* Ta-Rh compound Ta5Rh (P4/mmm, #123), -1% biaxial strain in the (001) plane: HSE06 lowest zone-center optical phonon frequency (negative if imaginary) 77.61 cm⁻¹
* InGa3As4 (Pmm2), +0.5% biaxial strain in the (010) plane: PET-OMAD-S (machine-learned potential) ΔE vs. the undeformed cell 0.437 meV atom⁻¹, average in-plane stress (tensile positive) 0.596 GPa
* beryllium zinc telluride BeZnTe2 (R3m, #160), +1.5% biaxial strain in the (0001) plane: r²SCAN strain perpendicular to the (0001) plane -0.700 %
* CaZnGa2 (R-3m): HSE06 lowest zone-center optical phonon frequency (negative if imaginary) 62.24 cm⁻¹
* Ta3Ir5 (Amm2), at 6 GPa: PET-MAD-S 1.6 (machine-learned potential) atomic volume 15.1 Å^3/atom
* iron monoaluminide (Imma, #74), at 4 GPa: r²SCAN (remark: doubtful: the cells may differ in a second way, such as a distortion that only some of them made, so their differences needn't come from the stated change) net magnetic moment μ 1.06 μB/atom
* titanium vanadium carbide TiV5C3 (R3, #146): HSE06 calculated energy band gap 0.00 eV
* calcium cadmium tin oxide CaCdSn3O8 (Cm, #8): B3LYP calculated energy band gap 3.88 eV
* rubidium gold copper selenide Rb2AuCuSe2 (C2/m, #12), -1% uniaxial strain along [100]: GGA-PBEsol ΔE vs. the undeformed cell 0.292 meV atom⁻¹, uniaxial stress (+ tensile, − compressive) -0.282 GPa
* rubidium hydrogen selenide (P2_1/m, #11): DD-RSH-CAM calculated energy band gap 5.07 eV
* strontium tin sulfide Sr6SnS8 (Fm-3m, #225): PET-MAD-S 1.6 (machine-learned potential) atomic volume 28.5 Å^3/atom
* MoRuCoSi3 (Pmm2): rSCAN calculated energy band gap 0.00 eV